Crystal & Symmetry & System & measured & Method & Remark & Calculated band gap E$_{g}$ [eV] \\
\hline
orthorhombic Pt$_{2}$Co$_{3}$Fe$_{3}$ & Fmmm & -1.5% (010) biaxial strain & - & r²SCAN & doubtful: it relaxed to a cell whose proportions differ from the given one's by over 8% & 0.00 \\
rhombohedral F & R$\bar{3}$m & at 2 gigapascals & - & vdW-DF2 & - & 1.51 \\
rhombohedral TaLaCa$_{2}$O$_{6}$ & R$\bar{3}$ & - & - & GGA-PBEsol & - & 3.79 \\
rhombohedral PbS & R3m & - & PbS (Fm-3m): band gap = 0.39 eV (300 K) & HSE & - & 2.02 \\